Simulation summary

| Formula | Space group | System | Functional | ε_static as supplied to AMSET | Effective polar optical phonon energy ħω_po [meV] |
|---|---|---|---|---|---|
| Mg5SiSb2 | R-3m | temperature: 300, bands: hse06, carriers: electrons, doping: 19 | phonons at Γ and the response to a field (r2SCAN+rVV10) | 22.7 | 29 |
| orthorhombic silicon diarsenide | - | - | phonons at Γ and the response to a field (r2SCAN+rVV10) | 10.8 | 36 |